Calculations on CaIn2P2 (P63/mmc, no. 194) with G0W0@r2SCAN yield a lowest direct r2SCAN+G0W0 bandgap of 1.34 eV and a ΔEg (direct minus fundamental, G0W0 from r²SCAN) of 0.08 eV.

Calculations on Nb2MoAu2 (I4/mmm, no. 139) with r²SCAN yield an atomic volume of 17.1 Å^3/atom.

With GGA-PBE, we obtain for NaLiSr2F6 (Fm-3m, no. 225) a formation energy per atom of -3.30 eV atom⁻¹.

With r²SCAN, we obtain for CaBeO2 (P3121) a decomposition energy (negative if stable) of 33 meV atom⁻¹.